Formula  Symmetry  Case  Theory  Computed E_g [eV]  measured
rhombohedral La-Y compound La2Y3(11-20)  R-3m, rhombohedral  3.6 Å film  HSE06  0.00  -
cubic BaSrZrTaO6  F-43m, cubic  -  PBEsol  0.00  -
tetragonal HfTaN (hafnium tantalum nitride)  P4/nmm, tetragonal  -  r2SCAN+D3(BJ)+SOC  0.00  -
tetragonal Zr-Pd-In compound ZrPdIn2  P4/mmm, tetragonal  -  HSE06  0.00  -
monoclinic Hf-Zn-Al-Ga compound HfZn3AlGa2  C2/m, monoclinic  -  LDA  0.00  -
trigonal Mg-Pd-Ag compound Mg7Pd2Ag(11-20)  P3m1, trigonal  9.2 Å film  vdW-DF-C09  0.00  -
forsterite (Mg2SiO4)  Pnma, orthorhombic  -  PBE0  7.46  band gap 8.8 eV (forsterite)
fluorite-type PtSn2(110)  Fm-3m, cubic  6.8 Å film  HSE06  0.00  -